Relaxed structures from a DFT study of these cases:
- a 2-atom Zn cluster on monolayer WS2
- a single Zn adatom on monolayer WS2
- a 3-atom Zn cluster on monolayer WS2
- a 4-atom Zn cluster on monolayer WS2
- a 5-atom Zn cluster on monolayer WS2
- a 6-atom Zn cluster on monolayer WS2

They can include metastable forms and reference structures, such as a clean host or a free molecule. Learned potentials proposed many of the starting structures, and made any amorphous part.

A slab (S32W16Zn3), relaxed in rev-vdW-DF2:
51
Lattice="12.6932 0 0 6.3466 10.9926 0 0 0 21.6218" pbc="T T F"
S 1.584 0.915 1.988
S 4.761 0.916 1.986
S 7.935 0.915 1.99
S 11.107 0.917 1.995
S 3.173 3.665 1.987
S 6.346 3.664 1.987
S 9.522 3.666 1.993
S 12.691 3.664 1.989
S 4.759 6.414 1.99
S 7.936 6.413 1.993
S 11.105 6.412 1.992
S 14.28 6.413 1.99
S 6.349 9.159 1.996
S 9.517 9.159 1.989
S 12.693 9.16 1.99
S 15.868 9.161 1.993
W 0.001 0 3.569
W 3.173 0.002 3.56
W 6.346 0 3.564
W 9.52 0 3.568
W 1.587 2.748 3.562
W 4.76 2.748 3.562
W 7.932 2.748 3.563
W 11.107 2.749 3.57
W 3.173 5.496 3.564
W 6.345 5.495 3.562
W 9.52 5.497 3.572
W 12.695 5.495 3.564
W 4.761 8.243 3.569
W 7.936 8.244 3.572
W 11.105 8.246 3.565
W 14.28 8.244 3.567
S 1.59 0.918 5.14
S 4.759 0.917 5.138
S 7.931 0.917 5.141
S 11.107 0.916 5.145
S 3.173 3.663 5.138
S 6.345 3.663 5.139
S 9.516 3.661 5.143
S 12.697 3.665 5.142
S 4.759 6.409 5.141
S 7.929 6.409 5.144
S 11.112 6.415 5.14
S 14.28 6.411 5.142
S 6.347 9.161 5.147
S 9.523 9.166 5.14
S 12.692 9.161 5.142
S 15.866 9.16 5.143
Zn 9.377 7.374 8.016
Zn 10.704 4.754 8.258
Zn 9.79 6.283 10.805

A slab (S32W16Zn4), relaxed in r2SCAN+rVV10:
52
Lattice="12.6804 0 0 6.3402 10.9816 0 0 0 21.6" pbc="T T F"
S 1.587 0.914 1.998
S 4.757 0.912 1.997
S 7.923 0.91 1.995
S 11.094 0.914 1.997
S 3.169 3.665 1.999
S 6.336 3.663 1.996
S 9.517 3.667 1.989
S 12.683 3.664 1.998
S 4.751 6.408 2.001
S 7.927 6.406 1.997
S 11.096 6.406 2.004
S 14.27 6.409 2.012
S 6.337 9.147 2.002
S 9.511 9.15 2.001
S 15.85 9.148 2.005
S 12.683 9.151 2.008
W 7.931 2.748 3.545
W 3.17 0 3.56
W 6.338 0.004 3.567
W 1.584 2.745 3.559
W 4.75 2.74 3.557
W 11.095 2.747 3.554
W 3.175 5.488 3.571
W 6.338 5.496 3.557
W 9.506 5.488 3.563
W 12.68 5.49 3.566
W 4.753 8.234 3.567
W 7.924 8.234 3.561
W 11.093 8.235 3.565
W 14.267 8.239 3.574
W 6.34 10.98 3.559
W 15.85 10.979 3.559
S 1.583 0.914 5.122
S 4.754 0.922 5.13
S 7.927 0.933 5.123
S 11.097 0.917 5.119
S 3.174 3.653 5.126
S 6.346 3.653 5.128
S 9.508 3.655 5.119
S 12.68 3.657 5.123
S 4.763 6.401 5.131
S 7.921 6.402 5.126
S 11.092 6.403 5.128
S 14.267 6.403 5.132
S 6.342 9.154 5.125
S 9.507 9.152 5.125
S 12.677 9.154 5.128
S 15.853 9.158 5.132
Zn 6.465 1.956 7.621
Zn 5.009 4.145 7.798
Zn 7.636 4.299 7.754
Zn 13.545 10.438 8.013

A slab (S32W16Zn4), relaxed in r2SCAN+rVV10:
52
Lattice="12.6804 0 0 6.3402 10.9816 0 0 0 21.6" pbc="T T F"
S 1.588 0.917 1.999
S 4.755 0.916 2.002
S 7.924 0.917 1.999
S 11.096 0.915 1.988
S 3.17 3.66 2.006
S 6.341 3.661 2.006
S 9.509 3.662 1.999
S 12.684 3.662 1.999
S 4.756 6.407 2.006
S 7.925 6.406 2.003
S 11.096 6.406 2.001
S 14.266 6.406 2.002
S 6.341 9.149 1.999
S 15.851 9.149 1.999
S 9.511 9.151 2.001
S 12.68 9.151 2.001
W 4.755 2.744 3.567
W 7.927 2.744 3.565
W 11.095 2.747 3.554
W 14.262 2.743 3.565
W 6.341 5.491 3.567
W 9.51 5.491 3.562
W 12.679 5.491 3.562
W 15.849 5.491 3.567
W 7.926 8.235 3.562
W 11.095 8.236 3.562
W 14.263 8.236 3.562
W 17.435 8.239 3.565
W 6.341 10.979 3.554
W 9.51 10.98 3.562
W 12.679 10.98 3.562
W 15.848 10.98 3.554
S 1.583 0.911 5.126
S 4.756 0.913 5.126
S 7.928 0.912 5.126
S 11.096 0.915 5.1
S 3.169 3.66 5.127
S 6.342 3.66 5.128
S 9.516 3.661 5.127
S 12.676 3.66 5.126
S 4.755 6.408 5.128
S 7.927 6.407 5.127
S 11.095 6.407 5.125
S 14.264 6.407 5.126
S 6.343 9.156 5.127
S 9.512 9.15 5.125
S 12.68 9.151 5.125
S 15.849 9.156 5.126
Zn 9.704 0.368 8.026
Zn 11.307 2.386 8.009
Zn 18.592 10.977 8.011
Zn 11.093 0.922 10.193

A slab (S32W16Zn4), relaxed in r2SCAN+rVV10:
52
Lattice="12.6804 0 0 6.3402 10.9816 0 0 0 21.6" pbc="T T F"
S 1.586 0.915 2.006
S 4.755 0.915 2.006
S 7.923 0.917 1.999
S 11.098 0.917 1.999
S 3.171 3.661 2.006
S 6.34 3.661 2.003
S 9.51 3.661 2.001
S 12.682 3.661 2.003
S 4.756 6.403 1.999
S 7.925 6.406 2.001
S 11.096 6.406 2.001
S 14.266 6.402 1.999
S 6.343 9.153 1.998
S 9.511 9.153 2.002
S 12.678 9.153 1.998
S 15.851 9.152 1.988
W 9.509 0.002 3.555
W 4.756 2.746 3.567
W 7.925 2.746 3.562
W 11.094 2.746 3.562
W 14.264 2.746 3.567
W 6.34 5.49 3.563
W 9.51 5.49 3.562
W 12.679 5.49 3.563
W 15.85 5.492 3.565
W 4.756 8.235 3.554
W 7.925 8.235 3.562
W 11.094 8.235 3.562
W 14.264 8.235 3.554
W 9.51 10.98 3.567
W 12.682 10.98 3.565
W 19.018 10.98 3.565
S 1.583 0.914 5.128
S 4.757 0.914 5.128
S 7.929 0.914 5.126
S 11.092 0.914 5.126
S 3.17 3.663 5.128
S 6.342 3.662 5.128
S 9.51 3.662 5.124
S 12.678 3.661 5.126
S 4.756 6.41 5.127
S 7.926 6.406 5.125
S 11.095 6.406 5.125
S 14.266 6.41 5.126
S 6.338 9.149 5.125
S 9.511 9.149 5.126
S 12.684 9.149 5.125
S 15.851 9.151 5.098
Zn 15.81 7.665 8.05
Zn 14.579 9.924 8.049
Zn 17.157 9.864 8.075
Zn 15.834 9.143 10.24

A slab (S32W16Zn4), relaxed in r2SCAN+rVV10:
52
Lattice="12.6804 0 0 6.3402 10.9816 0 0 0 21.6" pbc="T T F"
S 1.585 0.914 2.006
S 4.757 0.915 2.006
S 7.924 0.915 1.999
S 11.098 0.915 1.999
S 3.171 3.662 2.006
S 6.34 3.661 2.002
S 9.51 3.66 1.999
S 12.681 3.66 2.001
S 4.755 6.404 1.999
S 7.924 6.406 1.999
S 11.096 6.407 1.999
S 14.267 6.405 1.999
S 6.341 9.153 1.999
S 9.511 9.152 2.001
S 12.68 9.153 1.999
S 15.851 9.151 1.99
W 9.51 0.002 3.556
W 4.756 2.746 3.567
W 7.925 2.746 3.561
W 11.094 2.746 3.561
W 14.263 2.745 3.566
W 6.341 5.49 3.562
W 9.509 5.49 3.56
W 12.679 5.49 3.561
W 15.85 5.493 3.566
W 4.756 8.234 3.556
W 7.925 8.234 3.56
W 11.094 8.235 3.561
W 14.263 8.235 3.556
W 9.51 10.98 3.566
W 12.682 10.98 3.566
W 19.018 10.979 3.565
S 1.585 0.915 5.128
S 4.756 0.915 5.128
S 7.93 0.917 5.128
S 11.092 0.915 5.127
S 3.17 3.661 5.128
S 6.342 3.661 5.127
S 9.51 3.663 5.124
S 12.679 3.662 5.126
S 4.757 6.41 5.128
S 7.928 6.405 5.124
S 11.094 6.404 5.124
S 14.262 6.409 5.128
S 6.34 9.147 5.127
S 9.51 9.149 5.126
S 12.683 9.148 5.128
S 15.851 9.152 5.102
Zn 16.861 8.061 8.003
Zn 14.389 8.801 8.014
Zn 16.272 10.569 8.011
Zn 15.842 9.141 10.195

A slab (S32W16Zn4), relaxed in r2SCAN+rVV10:
52
Lattice="12.6804 0 0 6.3402 10.9816 0 0 0 21.6" pbc="T T F"
S 1.587 0.915 1.994
S 4.756 0.915 2
S 7.924 0.918 1.998
S 11.095 0.911 1.998
S 3.169 3.66 2.002
S 6.341 3.661 2.004
S 9.506 3.662 1.997
S 12.686 3.662 1.989
S 4.757 6.406 2.006
S 7.923 6.404 2
S 11.094 6.408 1.997
S 14.268 6.407 1.998
S 6.339 9.147 1.996
S 15.852 9.149 1.997
S 9.508 9.151 1.999
S 12.68 9.153 1.999
W 3.17 0.001 3.561
W 6.342 0.001 3.563
W 4.753 2.744 3.563
W 7.928 2.743 3.568
W 11.102 2.75 3.55
W 14.261 2.743 3.562
W 6.343 5.491 3.569
W 9.51 5.494 3.561
W 12.682 5.491 3.557
W 15.849 5.491 3.564
W 7.924 8.235 3.563
W 11.095 8.238 3.562
W 14.265 8.236 3.56
W 17.437 8.241 3.567
W 6.347 10.977 3.557
W 15.845 10.979 3.56
S 1.579 0.913 5.127
S 4.754 0.913 5.127
S 7.931 0.912 5.133
S 11.094 0.92 5.13
S 3.166 3.659 5.128
S 6.338 3.658 5.127
S 9.523 3.658 5.123
S 12.676 3.66 5.122
S 4.754 6.407 5.132
S 7.927 6.404 5.131
S 11.098 6.407 5.123
S 14.263 6.407 5.125
S 6.34 9.156 5.13
S 9.509 9.152 5.126
S 12.68 9.15 5.126
S 15.849 9.155 5.128
Zn 9.709 1.834 7.65
Zn 12.311 1.693 7.752
Zn 17.229 10.482 7.78
Zn 7.93 3.743 7.981

A slab (S32W16Zn4), relaxed in r2SCAN+rVV10:
52
Lattice="12.6804 0 0 6.3402 10.9816 0 0 0 21.6" pbc="T T F"
S 1.587 0.916 2.001
S 4.755 0.914 1.997
S 7.926 0.908 1.99
S 11.097 0.912 1.994
S 3.167 3.662 2.001
S 6.334 3.666 1.988
S 9.514 3.665 1.994
S 12.682 3.664 1.999
S 4.755 6.403 2.004
S 7.923 6.406 1.998
S 11.097 6.408 2.001
S 14.262 6.406 2.006
S 15.849 9.149 2.002
S 6.34 9.15 2
S 9.513 9.15 2.002
S 12.679 9.151 2.002
W 7.917 2.746 3.542
W 0.001 0 3.561
W 3.172 0 3.564
W 6.338 0 3.56
W 9.514 0.001 3.559
W 1.584 2.745 3.564
W 4.757 2.747 3.556
W 11.1 2.741 3.556
W 3.169 5.49 3.567
W 6.343 5.487 3.564
W 9.509 5.497 3.56
W 12.675 5.489 3.569
W 4.757 8.236 3.564
W 7.926 8.236 3.563
W 11.096 8.237 3.568
W 14.264 8.238 3.567
S 1.586 0.914 5.127
S 4.757 0.918 5.125
S 7.93 0.927 5.117
S 11.098 0.919 5.124
S 3.172 3.658 5.125
S 6.349 3.651 5.125
S 9.502 3.654 5.125
S 12.674 3.654 5.13
S 4.756 6.405 5.128
S 7.929 6.405 5.127
S 11.088 6.404 5.133
S 14.264 6.406 5.131
S 6.34 9.151 5.126
S 9.509 9.152 5.13
S 12.681 9.157 5.132
S 15.853 9.152 5.128
Zn 8.064 2.63 7.726
Zn 10.69 2.843 7.794
Zn 9.207 5.013 7.818
Zn 6.336 0.627 7.947

A slab (S32W16Zn4), relaxed in r2SCAN+rVV10:
52
Lattice="12.6804 0 0 6.3402 10.9816 0 0 0 21.6" pbc="T T F"
S 1.587 0.917 1.998
S 4.754 0.916 2.001
S 7.924 0.917 1.998
S 11.095 0.915 1.989
S 3.169 3.659 2.004
S 6.341 3.66 2.004
S 9.508 3.661 1.998
S 12.683 3.661 1.998
S 4.755 6.407 2.004
S 7.925 6.405 2.001
S 11.095 6.406 2
S 14.265 6.405 2.001
S 6.34 9.149 1.998
S 15.851 9.149 1.998
S 9.51 9.152 2
S 12.68 9.151 1.999
W 0.002 -0.001 3.556
W 3.171 -0.001 3.563
W 6.34 -0.001 3.561
W 9.509 -0.001 3.556
W 1.583 2.744 3.566
W 4.756 2.745 3.566
W 7.928 2.745 3.565
W 11.096 2.747 3.556
W 3.17 5.491 3.566
W 6.341 5.492 3.566
W 9.511 5.492 3.562
W 12.68 5.492 3.562
W 7.927 8.236 3.561
W 11.096 8.236 3.562
W 14.265 8.237 3.562
W 17.436 8.239 3.565
S 1.583 0.911 5.128
S 4.756 0.913 5.127
S 7.927 0.912 5.127
S 11.095 0.915 5.104
S 3.17 3.66 5.128
S 6.341 3.66 5.128
S 9.514 3.66 5.128
S 12.676 3.661 5.127
S 4.755 6.407 5.128
S 7.927 6.407 5.127
S 11.095 6.407 5.126
S 14.264 6.407 5.127
S 6.342 9.154 5.127
S 9.511 9.15 5.126
S 12.68 9.151 5.126
S 15.848 9.155 5.127
Zn 9.707 0.367 8.089
Zn 11.311 2.396 8.076
Zn 18.607 10.976 8.08
Zn 11.101 0.925 10.257

A slab (S32W16Zn4), relaxed in r2SCAN+rVV10:
52
Lattice="12.6804 0 0 6.3402 10.9816 0 0 0 21.6" pbc="T T F"
S 1.585 0.912 1.997
S 4.755 0.915 1.999
S 7.925 0.915 1.999
S 11.095 0.914 1.999
S 3.172 3.663 1.997
S 6.34 3.662 2
S 9.509 3.662 1.999
S 12.679 3.662 1.991
S 4.755 6.406 2.005
S 7.926 6.405 2.005
S 11.094 6.405 1.999
S 14.266 6.406 2
S 6.34 9.151 2.004
S 9.509 9.151 2
S 12.681 9.152 1.999
S 15.851 9.151 2.001
W 0 0.002 3.564
W 3.171 0 3.561
W 6.34 0 3.561
W 9.509 0.001 3.562
W 1.587 2.744 3.553
W 4.755 2.745 3.561
W 7.924 2.745 3.56
W 11.094 2.745 3.558
W 3.169 5.489 3.565
W 6.34 5.489 3.567
W 9.512 5.489 3.567
W 12.68 5.492 3.56
W 4.754 8.237 3.566
W 7.926 8.237 3.566
W 11.095 8.238 3.56
W 14.265 8.237 3.562
S 1.586 0.918 5.126
S 4.755 0.915 5.124
S 7.924 0.915 5.125
S 11.095 0.917 5.127
S 3.168 3.658 5.126
S 6.34 3.657 5.127
S 9.511 3.658 5.128
S 12.684 3.657 5.106
S 4.754 6.405 5.129
S 7.926 6.405 5.13
S 11.097 6.407 5.128
S 14.264 6.405 5.128
S 6.34 9.153 5.128
S 9.512 9.153 5.126
S 12.68 9.153 5.125
S 15.848 9.152 5.127
Zn 11.144 4.63 7.889
Zn 13.721 4.635 8.142
Zn 12.412 2.405 8.242
Zn 12.206 4.108 10.238

A slab (S32W16Zn4), relaxed in PBEsol:
52
Lattice="12.5852 0 0 6.2926 10.8991 0 0 0 21.4378" pbc="T T F"
S 1.575 0.909 1.963
S 4.72 0.908 1.97
S 7.863 0.912 1.966
S 11.012 0.903 1.963
S 3.146 3.632 1.972
S 6.294 3.634 1.975
S 9.433 3.634 1.964
S 12.594 3.636 1.955
S 4.723 6.359 1.978
S 7.862 6.357 1.971
S 11.011 6.358 1.965
S 14.162 6.359 1.966
S 6.291 9.077 1.967
S 9.434 9.082 1.968
S 12.586 9.085 1.967
S 15.734 9.078 1.965
W 3.144 0 3.534
W 6.294 0 3.536
W 4.717 2.723 3.537
W 7.869 2.722 3.542
W 11.02 2.73 3.517
W 14.153 2.722 3.536
W 6.296 5.45 3.546
W 12.587 5.449 3.528
W 15.73 5.45 3.538
W 9.438 5.452 3.533
W 7.864 8.174 3.538
W 11.011 8.175 3.532
W 14.158 8.175 3.533
W 17.305 8.181 3.543
W 6.299 10.895 3.529
W 15.726 10.896 3.529
S 1.564 0.907 5.107
S 4.717 0.905 5.104
S 7.875 0.904 5.111
S 11.009 0.917 5.106
S 3.142 3.631 5.106
S 6.292 3.629 5.106
S 9.456 3.628 5.101
S 12.578 3.631 5.099
S 4.717 6.36 5.111
S 7.871 6.356 5.111
S 11.015 6.36 5.098
S 14.155 6.359 5.101
S 6.291 9.091 5.111
S 9.44 9.082 5.103
S 12.583 9.081 5.101
S 15.73 9.091 5.107
Zn 9.645 1.789 7.546
Zn 12.244 1.663 7.595
Zn 17.135 10.372 7.606
Zn 7.838 3.654 7.804

A slab (S32W16Zn4), relaxed in rev-vdW-DF2:
52
Lattice="12.6932 0 0 6.3466 10.9926 0 0 0 21.6218" pbc="T T F"
S 1.586 0.916 1.988
S 4.761 0.916 1.99
S 7.933 0.918 1.99
S 11.107 0.913 1.993
S 3.172 3.664 1.992
S 6.348 3.665 1.994
S 9.518 3.664 1.99
S 12.697 3.664 1.984
S 4.762 6.413 1.997
S 7.931 6.411 1.992
S 11.105 6.413 1.988
S 14.282 6.412 1.987
S 6.345 9.159 1.991
S 9.518 9.16 1.99
S 12.693 9.162 1.988
S 15.869 9.16 1.989
W 3.173 0 3.563
W 6.347 0 3.564
W 4.758 2.747 3.565
W 7.935 2.746 3.57
W 14.277 2.746 3.567
W 11.111 2.751 3.559
W 6.348 5.496 3.572
W 9.518 5.497 3.565
W 12.695 5.496 3.56
W 15.865 5.496 3.566
W 7.932 8.243 3.565
W 11.106 8.245 3.564
W 14.279 8.244 3.561
W 17.454 8.249 3.57
W 6.351 10.99 3.566
W 15.862 10.991 3.567
S 1.586 0.914 5.142
S 4.76 0.915 5.141
S 7.935 0.913 5.146
S 11.105 0.921 5.147
S 3.172 3.664 5.143
S 6.345 3.661 5.143
S 9.53 3.662 5.141
S 12.69 3.666 5.138
S 4.756 6.414 5.144
S 7.936 6.412 5.147
S 11.109 6.414 5.138
S 14.278 6.413 5.139
S 6.348 9.163 5.146
S 9.52 9.161 5.141
S 12.693 9.16 5.14
S 15.862 9.162 5.141
Zn 9.675 1.811 7.838
Zn 12.422 1.744 7.941
Zn 17.292 10.357 7.964
Zn 7.995 4.095 8.05

A slab (S32W16Zn4), relaxed in PBEsol:
52
Lattice="12.5852 0 0 6.2926 10.8991 0 0 0 21.4378" pbc="T T F"
S 1.579 0.911 1.969
S 4.713 0.912 1.969
S 7.869 0.911 1.966
S 11.009 0.908 1.961
S 3.145 3.63 1.975
S 6.292 3.633 1.975
S 9.437 3.634 1.967
S 12.589 3.633 1.968
S 4.721 6.36 1.975
S 7.864 6.353 1.968
S 11.012 6.358 1.967
S 14.159 6.356 1.968
S 6.289 9.08 1.965
S 9.442 9.087 1.967
S 12.584 9.079 1.964
S 15.734 9.082 1.968
W 9.436 -0.001 3.533
W 4.72 2.724 3.542
W 7.869 2.723 3.538
W 11.012 2.728 3.53
W 14.155 2.723 3.542
W 15.73 5.45 3.538
W 6.293 5.45 3.541
W 9.44 5.451 3.535
W 12.584 5.451 3.534
W 7.867 8.174 3.529
W 11.012 8.174 3.534
W 14.157 8.175 3.532
W 17.305 8.178 3.541
W 6.295 10.897 3.527
W 9.44 10.897 3.54
W 12.584 10.898 3.527
S 1.568 0.901 5.109
S 4.725 0.904 5.104
S 7.863 0.903 5.106
S 11.015 0.908 5.084
S 3.146 3.634 5.107
S 6.296 3.632 5.106
S 9.444 3.634 5.107
S 12.579 3.635 5.108
S 4.718 6.358 5.106
S 7.869 6.362 5.103
S 11.012 6.36 5.102
S 14.157 6.36 5.103
S 6.3 9.087 5.106
S 9.438 9.077 5.102
S 12.585 9.085 5.099
S 15.726 9.085 5.108
Zn 9.63 0.336 7.814
Zn 11.212 2.402 7.807
Zn 18.503 10.897 7.811
Zn 11.022 0.917 9.984

A slab (S32W16Zn4), relaxed in rev-vdW-DF2:
52
Lattice="12.6932 0 0 6.3466 10.9926 0 0 0 21.6218" pbc="T T F"
S 1.583 0.914 1.989
S 4.762 0.918 1.992
S 7.931 0.915 1.989
S 11.109 0.917 1.991
S 3.175 3.666 1.994
S 6.345 3.665 1.993
S 9.522 3.664 1.99
S 12.691 3.664 1.989
S 4.758 6.409 1.993
S 7.932 6.413 1.992
S 11.106 6.412 1.99
S 14.283 6.412 1.992
S 6.35 9.163 1.99
S 9.519 9.159 1.99
S 12.694 9.162 1.991
S 15.864 9.161 1.988
W 3.173 -0.001 3.563
W 6.346 0 3.567
W 9.518 -0.001 3.563
W 1.586 2.748 3.564
W 4.76 2.748 3.57
W 7.934 2.748 3.563
W 11.107 2.75 3.567
W 3.173 5.497 3.571
W 6.347 5.497 3.569
W 9.52 5.497 3.565
W 12.693 5.497 3.564
W 4.76 8.246 3.561
W 7.934 8.244 3.567
W 11.107 8.245 3.565
W 14.279 8.245 3.565
W 6.348 10.991 3.569
S 1.59 0.916 5.142
S 4.757 0.914 5.142
S 7.934 0.917 5.141
S 11.104 0.915 5.135
S 3.17 3.661 5.144
S 6.35 3.663 5.143
S 9.518 3.665 5.143
S 12.695 3.666 5.141
S 4.761 6.418 5.143
S 7.935 6.412 5.143
S 11.107 6.413 5.141
S 14.277 6.414 5.143
S 6.345 9.157 5.142
S 9.521 9.162 5.141
S 12.692 9.159 5.142
S 15.868 9.161 5.141
Zn 9.667 0.281 8.206
Zn 11.279 2.489 8.201
Zn 18.732 10.982 8.204
Zn 11.113 0.923 10.496

A slab (S32W16Zn5), relaxed in r2SCAN+rVV10:
53
Lattice="12.6804 0 0 6.3402 10.9816 0 0 0 21.6" pbc="T T F"
S 1.58 0.912 1.993
S 4.756 0.911 1.987
S 7.932 0.914 1.996
S 11.091 0.914 2.008
S 3.167 3.665 1.987
S 6.353 3.668 1.984
S 9.515 3.662 2.005
S 12.676 3.663 1.996
S 4.757 6.412 1.996
S 7.93 6.409 2.006
S 11.1 6.409 2.014
S 14.261 6.41 2.006
S 6.337 9.148 2.008
S 9.51 9.145 1.996
S 12.681 9.145 2.005
S 15.849 9.15 2.013
W 14.26 2.747 3.549
W 4.763 2.75 3.529
W 9.51 10.976 3.55
W 6.344 0 3.556
W 9.505 0.001 3.571
W 7.925 2.74 3.557
W 11.099 2.745 3.567
W 3.172 5.494 3.556
W 6.336 5.493 3.557
W 9.51 5.49 3.569
W 12.684 5.482 3.57
W 4.754 8.232 3.571
W 7.927 8.239 3.568
W 11.09 8.244 3.57
W 14.262 8.234 3.573
W 19.018 10.98 3.563
S 1.59 0.918 5.118
S 4.749 0.927 5.116
S 7.914 0.916 5.13
S 11.097 0.915 5.129
S 3.178 3.648 5.116
S 6.33 3.655 5.113
S 9.509 3.657 5.125
S 12.693 3.65 5.133
S 4.751 6.396 5.13
S 7.922 6.406 5.125
S 11.099 6.408 5.128
S 14.273 6.399 5.13
S 6.341 9.153 5.129
S 9.508 9.168 5.133
S 12.679 9.162 5.13
S 15.849 9.151 5.134
Zn 5.148 2.974 7.604
Zn 2.252 2.855 7.748
Zn 3.603 0.518 7.75
Zn 6.157 0.577 7.838
Zn 3.571 5.042 7.839

A slab (S32W16Zn5), relaxed in r2SCAN+rVV10:
53
Lattice="12.6804 0 0 6.3402 10.9816 0 0 0 21.6" pbc="T T F"
S 1.589 0.917 2.005
S 4.754 0.916 2.012
S 7.924 0.919 2.006
S 11.096 0.919 1.997
S 3.171 3.654 2.003
S 6.339 3.654 1.999
S 9.512 3.659 2.004
S 12.682 3.659 2.007
S 4.752 6.399 1.989
S 7.932 6.403 1.99
S 11.098 6.406 2.003
S 14.261 6.404 1.996
S 6.344 9.158 1.989
S 9.516 9.157 1.998
S 12.678 9.154 2.005
S 15.84 9.157 1.988
W 7.931 8.239 3.55
W 17.426 8.24 3.533
W 6.341 0 3.57
W 9.514 0 3.559
W 12.676 0.005 3.56
W 1.585 2.744 3.569
W 7.923 2.749 3.567
W 11.095 2.742 3.568
W 4.757 2.751 3.57
W 6.342 5.485 3.551
W 9.513 5.489 3.562
W 12.681 5.491 3.566
W 15.843 5.488 3.558
W 11.092 8.235 3.565
W 14.266 8.231 3.559
W 9.505 10.978 3.57
S 1.578 0.913 5.134
S 4.755 0.916 5.132
S 7.929 0.915 5.128
S 11.1 0.908 5.13
S 3.169 3.668 5.133
S 6.342 3.675 5.132
S 9.511 3.662 5.129
S 12.681 3.661 5.132
S 4.759 6.414 5.116
S 7.926 6.409 5.117
S 11.095 6.406 5.129
S 14.272 6.404 5.128
S 6.335 9.141 5.116
S 9.501 9.144 5.13
S 12.682 9.149 5.127
S 15.861 9.143 5.117
Zn 16.943 8.337 7.646
Zn 6.015 6.053 7.735
Zn 7.409 8.392 7.733
Zn 3.464 5.891 7.819
Zn 18.519 10.428 7.839

A slab (S32W16Zn5), relaxed in r2SCAN+rVV10:
53
Lattice="12.6804 0 0 6.3402 10.9816 0 0 0 21.6" pbc="T T F"
S 1.587 0.915 1.997
S 4.755 0.914 2.002
S 7.923 0.917 2.001
S 11.094 0.914 1.987
S 3.171 3.662 2.002
S 6.34 3.662 2.005
S 9.509 3.661 1.999
S 12.684 3.662 1.994
S 4.757 6.407 2.008
S 7.923 6.406 2.003
S 11.096 6.407 1.999
S 14.268 6.407 2.002
S 6.341 9.147 2.001
S 15.851 9.15 2.002
S 9.509 9.15 2.001
S 12.681 9.152 2.002
W 6.339 0 3.564
W 9.509 0.001 3.558
W 4.752 2.744 3.562
W 7.925 2.744 3.565
W 11.1 2.743 3.55
W 14.263 2.744 3.561
W 3.169 5.49 3.567
W 6.342 5.49 3.57
W 9.51 5.494 3.56
W 12.68 5.49 3.56
W 7.925 8.236 3.564
W 11.095 8.236 3.563
W 14.264 8.236 3.564
W 17.436 8.239 3.568
W 6.339 10.98 3.554
W 9.509 10.98 3.562
S 1.581 0.915 5.124
S 4.753 0.914 5.126
S 7.928 0.914 5.13
S 11.097 0.918 5.105
S 3.167 3.659 5.127
S 6.338 3.658 5.125
S 9.52 3.66 5.121
S 12.679 3.659 5.124
S 4.755 6.407 5.13
S 7.93 6.405 5.13
S 11.096 6.406 5.124
S 14.263 6.406 5.126
S 6.342 9.157 5.127
S 9.512 9.152 5.126
S 12.679 9.151 5.126
S 15.849 9.156 5.129
Zn 7.865 3.956 7.862
Zn 12.216 1.583 8.105
Zn 9.671 2.108 8.093
Zn 16.877 10.63 8.136
Zn 10.763 1.178 10.273

A slab (S32W16Zn5), relaxed in r2SCAN+rVV10:
53
Lattice="12.6804 0 0 6.3402 10.9816 0 0 0 21.6" pbc="T T F"
S 1.582 0.914 2.003
S 4.754 0.914 1.996
S 7.927 0.914 2.001
S 11.101 0.913 2.008
S 3.17 3.662 1.998
S 6.34 3.659 1.998
S 9.512 3.659 2
S 12.681 3.663 2.003
S 4.754 6.407 1.997
S 7.926 6.409 1.997
S 11.098 6.404 2.001
S 14.265 6.407 1.999
S 6.341 9.155 2.003
S 9.508 9.151 1.992
S 12.684 9.15 2.001
S 15.848 9.151 2.003
W 3.169 0 3.559
W 6.34 0.002 3.56
W 9.509 -0.001 3.565
W 1.586 2.748 3.562
W 4.754 2.744 3.558
W 7.925 2.745 3.561
W 11.094 2.747 3.565
W 3.171 5.49 3.557
W 6.339 5.491 3.557
W 9.507 5.488 3.559
W 12.683 5.492 3.566
W 4.754 8.234 3.561
W 7.924 8.235 3.562
W 11.094 8.236 3.557
W 14.265 8.232 3.566
W 6.342 10.98 3.573
S 1.592 0.92 5.129
S 4.755 0.915 5.125
S 7.924 0.917 5.125
S 11.092 0.918 5.129
S 3.173 3.661 5.124
S 6.34 3.662 5.121
S 9.508 3.661 5.126
S 12.681 3.661 5.129
S 4.758 6.404 5.123
S 7.924 6.403 5.124
S 11.09 6.407 5.127
S 14.268 6.405 5.127
S 6.34 9.145 5.13
S 9.514 9.15 5.108
S 12.677 9.155 5.127
S 15.852 9.151 5.129
Zn 12.764 7.234 7.76
Zn 7.96 8.596 8.057
Zn 9.334 10.755 8.082
Zn 10.549 8.457 8.289
Zn 9.133 9.341 10.287

A slab (S32W16Zn5), relaxed in r2SCAN+rVV10:
53
Lattice="12.6804 0 0 6.3402 10.9816 0 0 0 21.6" pbc="T T F"
S 1.585 0.912 1.994
S 4.754 0.916 1.999
S 7.928 0.915 2
S 11.094 0.913 2
S 3.173 3.663 1.995
S 6.341 3.663 2.002
S 9.509 3.666 1.999
S 12.681 3.66 1.989
S 4.756 6.405 2.008
S 7.928 6.405 2.007
S 11.092 6.405 1.999
S 14.269 6.407 2
S 12.682 9.149 1.999
S 6.343 9.151 2.007
S 9.508 9.15 2.002
S 15.851 9.152 2.006
W 1.59 2.741 3.55
W 3.169 0.001 3.56
W 6.339 -0.001 3.558
W 9.508 0.001 3.566
W 12.68 0.004 3.562
W 4.753 2.745 3.561
W 7.922 2.743 3.56
W 11.095 2.743 3.554
W 3.167 5.487 3.564
W 6.341 5.489 3.569
W 9.511 5.49 3.569
W 12.681 5.491 3.554
W 7.926 8.235 3.569
W 11.095 8.239 3.559
W 14.263 8.236 3.565
W 17.434 8.236 3.567
S 1.587 0.919 5.124
S 4.756 0.914 5.122
S 7.921 0.915 5.125
S 11.095 0.922 5.13
S 3.167 3.655 5.126
S 6.339 3.657 5.127
S 9.511 3.652 5.123
S 12.684 3.658 5.106
S 4.754 6.405 5.128
S 7.928 6.406 5.133
S 11.104 6.411 5.123
S 14.26 6.404 5.13
S 6.34 9.155 5.127
S 9.513 9.155 5.126
S 12.679 9.156 5.124
S 15.85 9.152 5.128
Zn 11.11 3.088 7.825
Zn 12.359 5.319 7.822
Zn 13.83 3.055 8.087
Zn 9.66 5.34 8.274
Zn 11.68 4.238 10.096
